4H-carborundum, pair made of H in an interstitial position and vanadium substituting for Si, 4H polytype, charge -1, spin 1/2, on the hexagonal site of Si, about Cs symmetry, nucleus: Si with 4 C at 1.85 to 1.89 Å, 3.09 Å from the atom with the most spin, mean of 2 alike / HSE06 hybrid DFT (remark: a mean over unlike nuclei or directions; the isotropic part lacks core polarization) / isotropic ²⁹Si hyperfine coupling a: -16.1 MHz / axial ²⁹Si hyperfine coupling b (A∥ = a + 2b): -1.12 MHz
Si/Ti-terminated C54-TiSi2(131) with one Ti atom at 2.8 Å depth replaced by Mo, axes a < b < c / rev-vdW-DF2 (remark: this method missed its lab check on pure metals) / substitution energy (Mo taken from solid Mo, Ti returned to solid Ti): 0.29 eV / segregation energy (from the like site 4.6 Å deep, negative if this site is favored): 0.06 eV
gaseous AsH2Ph, name: phenylarsine / G0W0@ωB97X-D3(BJ)//ωB97X-D3(BJ) (remark: not checked against measurements) / binding energy of occupied level 13 (counted from the highest, with levels of like energy grouped): 20.5 eV / binding energy of occupied level 14 (counted from the highest, with levels of like energy grouped): 23.6 eV / binding energy of occupied level 15 (counted from the highest, with levels of like energy grouped): 26.5 eV
Hf0.5Zr0.5O2 (polar orthorhombic Pca2₁) doped with Zn on 3.12% of the cation sublattice and charge-balanced by vacancies on 1.56% of O sites, (111) film at -2% biaxial strain, one quasi-random Zr16Hf15ZnO63 cell, uniform polarization reversal with the polar and spacer layers swapping roles / r2SCAN+rVV10 (remark: not checked against measurements) / switching barrier: 47.8 meV per formula unit / energy of the reversed state relative to the start, with the dopants left in place: 25.2 meV per formula unit / spontaneous polarization (half the charge switched along c): 53.9 μC/cm² / spontaneous polarization (normal to the film): 32.2 μC/cm²
N at the coincidence interface of Mo(110) with two sheets of graphene, most stable interstitial site, one solute atom per 1.12 nm², matched at 16:22 surface cells, rotated by 6.2°, graphene strained by -0.1% and -2.6% / r2SCAN+rVV10 (remark: not checked against measurements; an idealized interface, with no sites tried inside the graphene) / segregation energy from an interstitial site in bulk Mo (negative if bound): -1.65 eV
Al(CH3)2 adsorbed on Al-terminated RuAl(100) precovered with 1.9 tmm per nm², 1.07 nm² cell, tmm: trimethylenemethane / rev-vdW-DF2 / shortest bond from adsorbate Al to surface Ru: 2.47 Å / shortest bond from adsorbate Al to surface Al: 2.55 Å / shortest bond from adsorbate C to surface Al: 2.32 Å / longest Al-C bond length within the adsorbate: 2.10 Å / longest C-H bond length within the adsorbate: 1.11 Å
amorphous In-Ga-Zn oxide (In:Ga:Zn = 1:1:4), Zn atom (bonded to 4 O and 1 H; to 4 O without the defect; 2.22 Å from the defect) at interstitial H (charge -1; as H on metal; nearest metals Zn at 1.8 Å, Ga at 1.8 Å, Zn at 2.2 Å, Zn at 2.5 Å and Zn at 2.7 Å) / r2SCAN meta-GGA (remark: not checked against measurements; a learned potential made the glass; usually not the lowest form at this charge; without the cell's charged background, about 0.2 eV higher per unit of positive charge; with the core hole its sign may differ) / initial-state Zn 1s binding-energy shift (relative to its element's mean in the defect-free film): -0.01 eV / initial-state Zn 1s binding-energy shift (relative to the same atom without the defect): 0.14 eV
a-In-Zn-O (cation ratio In:Zn = 1:5), Zn atom (bonded to 4 O; 3.95 Å from the defect) at an O vacancy (charge 0; the missing O was bonded to 1 In and 3 Zn; nearest metals Zn at 1.3 Å, Zn at 1.5 Å, Zn at 2.1 Å, In at 2.6 Å and In at 3.4 Å) / LAK on r2SCAN geometries (remark: such values missed their lab check; a learned potential made the glass; includes a lasting rearrangement of the glass) / quadrupole coupling C_Q of ⁶⁷Zn: 24.7 MHz
RuO2/o-Hf0.5Zr0.5O2/RuO2 stack in short circuit ((001)-oriented Pca2_1 film, O-terminated (100) electrodes), 8 cation planes thick, ordered alloy, rutile RuO2 strained to fit the film, abrupt single-domain model, polarization counted from cubic fluorite, with 1/2 N added for each outermost cation at its top interface, polarized away from the top interface, at the interface that the polarization points away from / r2SCAN+rVV10 (remark: not checked against measurements; the film reconstructed here) / areal density of contacts from the film's Hf to the electrode's O: 5.0 per nm² / shortest length of contacts from the film's Hf to the electrode's O: 2.19 Å / mean length of contacts from the film's Hf to the electrode's O: 2.39 Å / areal density of contacts from the film's Zr to the electrode's Ru: 6.3 per nm² / shortest length of contacts from the film's Zr to the electrode's Ru: 3.06 Å / mean length of contacts from the film's Zr to the electrode's Ru: 3.35 Å
reaction CoCp(CO)2* → Co(CO)2* + (Cp)* on Co/Si-terminated CoSi(100) precovered with 1.9 (Cp) per nm², 1.56 nm² cell / RPBE//rev-vdW-DF2 (remark: an adsorbed state may be short-lived; the barrier may be far too high, as the path may not begin at the reactant's lowest pose) / activation barrier from the adsorbed reactant: 0.91 eV
a-Ga-Zn-O (cation ratio Ga:Zn = 5:1), Ga atom (bonded to 4 O; 3.65 Å from the defect) at interstitial H (charge +1; as a hydroxyl; nearest metals Ga at 2.3 Å, Zn at 2.3 Å, Ga at 2.7 Å, Ga at 3.0 Å and Ga at 3.6 Å) / HSE06 on r2SCAN geometries (remark: such values missed their lab check; a learned potential made the glass; the sign means little, as η is near 1) / quadrupole coupling C_Q of ⁷¹Ga: 21.0 MHz
surface reaction Ru(acac)2(CO)2* -> Ru(acac)(CO)2* + acac* on the (0001) surface of Ru precovered with 23.9 B per nm², 1.59 nm² cell, acac: acetylacetonate / optB88-vdW//rev-vdW-DF2 (remark: the same calculation in rev-vdW-DF2 missed its lab check on clean surfaces' barriers; the surface itself rearranges; the search may have missed a lower arrangement of the layer; only an estimate, as no saddle converged; the clean surface's value is doubtful; it binds differently on the clean surface) / energy of the transition state less that on the clean surface, both relative to the gas: 1.90 eV